As$_2$Te$_2$Se (No. 166) | optB86b-vdW | formation energy per atom: -0.06 eV per atom
chalcopyrite CuBSe$_2$ | r²SCAN | formation energy per atom: -0.19 eV per atom
Mn$_4$RuGe$_3$ (No. 162) | r²SCAN | formation energy per atom: -0.23 eV per atom
Fe2GeO5 (P-1) | r2SCANh | formation energy per atom: -1.80 eV per atom